Computed values

Crystal; Space group; System; Functional; Remark; Result
filled β-Mn-type Mo₃Pd₂N; -; r2SCAN structure; LAK; -; "ballistic conductance per unit area across the (001) plane 0.147 ×10¹⁵ S/m²; ballistic conductance per unit area across the (110) plane 0.136 ×10¹⁵ S/m²; ballistic conductance per unit area across the (111) plane 0.141 ×10¹⁵ S/m²"
Sc4Rh7Ge6; Im-3m; r2SCAN structure; HSE06; -; "ballistic conductance per unit area across the (001) plane 0.317 ×10¹⁵ S/m²; ballistic conductance per unit area across the (110) plane 0.330 ×10¹⁵ S/m²; ballistic conductance per unit area across the (111) plane 0.334 ×10¹⁵ S/m²"
Ta₂Be₁₇; R3̄m; r2SCAN structure; r²SCAN + SOC; -; "ballistic conductance per unit area across the (0001) plane 0.498 ×10¹⁵ S/m²; ballistic conductance per unit area across the (101̄0) plane 0.463 ×10¹⁵ S/m²; ballistic conductance per unit area across the (112̄0) plane 0.459 ×10¹⁵ S/m²; ballistic conductance per unit area across the (101̄1) plane 0.476 ×10¹⁵ S/m²"
Zr₂NiAs₂; P6₃/mmc; r2SCAN structure; HSE06; -; "ballistic conductance per unit area across the (0001) plane 0.165 ×10¹⁵ S/m²; ballistic conductance per unit area across the (101̄0) plane 0.166 ×10¹⁵ S/m²; ballistic conductance per unit area across the (112̄0) plane 0.165 ×10¹⁵ S/m²; ballistic conductance per unit area across the (101̄1) plane 0.168 ×10¹⁵ S/m²"
beta-Sr₂GeN₂; -; r2SCAN structure, axes a < b < c; PBEsol; its Fermi surface is small, so slight doping could change this greatly; ballistic conductance per unit area across the (111) plane 0.0303 ×10¹⁵ S/m²
YIr3; R-3m; r2SCAN structure; HSE06; -; "ballistic conductance per unit area across the (0001) plane 0.484 ×10¹⁵ S/m²; ballistic conductance per unit area across the (101̄0) plane 0.455 ×10¹⁵ S/m²; ballistic conductance per unit area across the (112̄0) plane 0.455 ×10¹⁵ S/m²; ballistic conductance per unit area across the (101̄1) plane 0.463 ×10¹⁵ S/m²"
B33 HfPt; -; r2SCAN structure, axes a < c < b; r²SCAN + SOC; the lattice has imaginary phonons at 295 K in one or more functionals; ballistic conductance per unit area across the (111) plane 0.476 ×10¹⁵ S/m²
SrNi₂P₄; Fddd; r2SCAN structure, axes a < b < c; r2SCAN; -; "ballistic conductance per unit area across the (001) plane 0.257 ×10¹⁵ S/m²; ballistic conductance per unit area across the (100) plane 0.281 ×10¹⁵ S/m²; ballistic conductance per unit area across the (010) plane 0.373 ×10¹⁵ S/m²; ballistic conductance per unit area across the (110) plane 0.306 ×10¹⁵ S/m²; ballistic conductance per unit area across the (101) plane 0.281 ×10¹⁵ S/m²; ballistic conductance per unit area across the (011) plane 0.354 ×10¹⁵ S/m²"